DFT results

| crystal | space group | case | functional | remark | substitution energy [eV] |
|---|---|---|---|---|---|
| Sn2S3Se | #46 | Bi_Se center, site fraction 1/4 | DFT-PBEsol | doubtful: it includes the strain energy of another functional's geometry | 1.4 |
| H6AlO4Cl | #15 | S_Cl center, site fraction 1/4 | RPBE | doubtful: it includes the strain energy of another functional's geometry | 3.1 |
| CsO | #71 | Cl_O center, site fraction 1/16 | SevenNet-l3i5 (machine-learned potential) | - | -1.0 |
| sillimanite (Al2SiO5) | - | Sn_Al center (4-fold site), site fraction 1/8 | DFT-r2SCAN | doubtful: it includes the strain energy of another functional's geometry | 6.8 |
| MoSSe | P-6m2 | As substituting for S, 1 in 8 | PBE+D3(BJ) | - | 1.7 |
| La2O3 | #191 | F_O center, site fraction 1/18 | DFT-r2SCAN | - | -0.5 |
| W2Mo2S5Se3 | #156 | Sb_S center (site 4 of 5), site fraction 1/15 | r2SCAN+D3(BJ) | - | 2.9 |
| MoSeTe | #187 | Fe_Mo center (next to 6 Se), site fraction 1/8 | SevenNet-l3i5 (machine-learned potential) | doubtful: it includes the strain energy of another functional's geometry | 1.3 |
| Ge3Si | P3m1 | B substituting for Si (site 1 of 2), 1 in 8 | DFT-PBE | - | 1.0 |
| NaLiTa2O6 | #146 | Mg_Na center, site fraction 1/4 | PET-OMAD-S (machine-learned potential) | - | -0.7 |
| C14 YOs2 | P63/mmc | Gd substituting for Y, 1 in 12 | DFT-PBEsol | - | 0.2 |
| delafossite CuInO2 | - | Hg_In center, site fraction 1/7 | DFT-PBE | doubtful: it includes the strain energy of another functional's geometry | 3.5 |
| Mg4HfN4 | #215 | O_N center, site fraction 1/16 | DFT (LDA) | doubtful: it includes the strain energy of another functional's geometry | -1.8 |
| Li4Zn4AsP3 | #215 | Ag_Zn center, site fraction 1/8 | PET-MAD-S 1.6 (machine-learned potential) | - | 1.1 |
| Sn3GeO8 | #71 | Sb_Sn center (site 2 of 2), site fraction 1/6 | r2SCAN+D3(BJ) | doubtful: it includes the strain energy of another functional's geometry | 2.0 |
| Li3LaCSe | #8 | P_Se center, site fraction 1/4 | PBE+D3(BJ) | - | 1.8 |